Calculated properties

Task: estimate the HSE06+D3(BJ) result for C16H8N2 (P-1) (at 2 GPa).
Answer: computed band gap 1.90 eV

Q: What does r²SCAN give for Mo₃Co₄Ni₅ (P4/mmm, tetragonal)?
A: The computed band gap is 0.00 eV.